Calculated properties

HSE06 gives C_O-H complex near the a-Al2O3/a-InGaZnO4 interface (in the amorphous InGaZnO4, 0.1 Å away from interface 2) (remark: one site in one model; one charge is only metastable; the defect moves or rebonds away from this site; an unsure charge correction; its depth differs with its charge; this method missed its lab check) a Fermi level above the amorphous InGaZnO4 VBM at which charge states +3 and +2 have equal formation energy of 4.03 eV. HISS gives N_O-H complex near the a-SiO2/a-InGaZnO4 interface (in the amorphous InGaZnO4, 6.5 Å away from interface 1) (remark: one site in one model; one charge is only metastable; the glass itself may hold the carrier; the passivant doesn't stay bonded at the defect; includes a wider rearrangement of the stack; an unsure charge correction; the same calculation in HSE06 missed its lab check) a Fermi level above the amorphous InGaZnO4 VBM at which charge states +5 and +4 have equal formation energy of 3.90 eV.